Computed values

Formula  System  Method  Remark  Result
Be on Ta's site in amorphous TaB2  mean over sites  RPBE on r2SCAN geometries  not checked against measurements; a learned potential made the glass; some hops differ from the host atom's; only 2 sites gave a value; sites were chosen for an easy hop of the host's atom  solute–vacancy binding energy for an adjacent Ta vacancy (positive = attraction) -0.21 eV
In substituting for Ta in amorphous Cu50Ta50  sample mean, one value per site  r²SCAN  not checked against measurements; a learned potential made the glass; only 2 sites gave a value; sites were chosen for an easy hop of the host's atom  solute–vacancy binding energy for an adjacent Ta vacancy (positive = attraction) 0.43 eV; energy barrier for hopping into an adjacent Ta vacancy 0.18 eV